Ge4SSe3 (space group Pm, monoclinic) by rev-vdW-DF2 → lattice constant a 4.371 Å, cell length b 3.840 Å, cell length c 10.88 Å, density 5.088 g/cm^3, mean nearest-neighbour distance 2.543 Å, cell angle beta (conventional cell) 90.36 degrees
YAl2Si2 (space group P-3m1, trigonal) by DFT-PBEsol → density of electronic states g(E) within roughly 0.4 eV on either side of the Fermi level 0.301 states/eV per atom
TiNiCo2Si2 (space group Pmc21, orthorhombic), superlattice with 1/1 periodicity by PET-OMat-S (machine-learned potential) → atomic volume 12 Å³ per atom
TaNbSe2Te2 (space group P3m1, trigonal) by r2SCAN+D3(BJ) → atomic volume 25 Å³ per atom
ScBiSe2Te, 2D sheet, bilayer, 180° twist, Te on top of Sc by DFT (r2SCAN) → calculated smallest valence-to-conduction band gap at the same k-point 0.465 eV
HfSe2, 2D sheet, 180°-twisted bilayer, Se-on-Se stacking by PBE+D3(BJ) → ionization potential (IP) 5.5 eV
rocksalt SrSe (space group Fm-3m, cubic) by DFT (LDA) → orientationally averaged effective hole mass (harmonic average) 0.377 m0
V3Mn3SnPb (space group P3m1, trigonal), superlattice with 2/2 periodicity by DFT-PBEsol → density 9.247 g/cm^3, mean nearest-neighbour distance 2.523 Å, lattice constant a 5.591 Å, cell length c 8.538 Å, mean interatomic distance between tin and its 12 nearest neighbouring atoms 2.797 Å, mean interatomic distance between lead and its 12 nearest neighbouring atoms 2.814 Å
Ta2Nb4C3N3 (space group Pm), 1 + 1 superlattice by DFT-PBE → density 9.993 g/cm^3, mean nearest-neighbour distance 2.241 Å, lattice constant a 5.938 Å, cell length b 3.012 Å, cell length c 7.745 Å, cell angle beta (conventional cell) 103.2 degrees
Cu2InGaO4 (space group P-6m2, hexagonal), superlattice with 2/2 periodicity by DFT (LDA) → calculated bandgap 0.4 eV
Sb2Se2Te, 2D sheet, 180°-twisted bilayer, Se-on-Se stacking by r2SCAN+D4 (remark: doubtful) → ionization potential (IP) 4.5 eV
PdAuSn8 (space group C222, orthorhombic) by PW91 → density of electronic states g(E) within roughly 0.4 eV on either side of the Fermi level 0.416 states/eV per atom
WSe2, 2D sheet by rev-vdW-DF2 → electron affinity 3.7 eV
TiWCo4Al2 (space group P4/mmm, tetragonal), superlattice with 2/2 periodicity by DFT-PBE → atomic volume 13 Å³ per atom
ScN (space group Fm-3m, cubic) by WC → density of electronic states g(E) within roughly 0.4 eV on either side of the Fermi level 0.041 states/eV per atom
NbMoSe2S2 (space group Pm), 2 + 2 superlattice by optB88-vdW → density of electronic states g(E) within roughly 0.4 eV on either side of the Fermi level 0.483 states/eV per atom
CoNi3Al8 (space group C2/m, monoclinic) by MACE-MPA-0 (machine-learned potential) → formation enthalpy -0.4 eV atom⁻¹
InSbSeTe2, 2D sheet, bilayer, 180° twist, Te on top of In by PBE+D3(BJ) (remark: doubtful) → ionization potential (IP) 5.3 eV
Mo2W2S4Se3Te (space group Pm, monoclinic), superlattice with 2/2 periodicity by rev-vdW-DF2 → orientationally averaged effective hole mass (harmonic average) 0.982 m0
H2CaCdO2Cl2 (space group P3m1, trigonal), superlattice with 3/3 periodicity by r2SCAN+D3(BJ) → CBM effective mass 0.54 m0
VFe2Al (space group Fm-3m) by DFT-PBEsol → density of electronic states g(E) within roughly 0.4 eV on either side of the Fermi level 0.310 states/eV per atom
PdPtGeSi (space group Pm), 1 + 1 superlattice by r2SCAN+D3(BJ) (remark: doubtful: it includes the strain energy of another functional's geometry) → formation enthalpy -0.6 eV atom⁻¹
W2S3Se (space group P3m1, trigonal) by SevenNet-l3i5+D3(BJ) (machine-learned potential) → atomic volume 18 Å³ per atom
SiC3 (space group P-4m2, tetragonal) by PET-MAD-S 1.6 (machine-learned potential) → formation enthalpy 0.4 eV atom⁻¹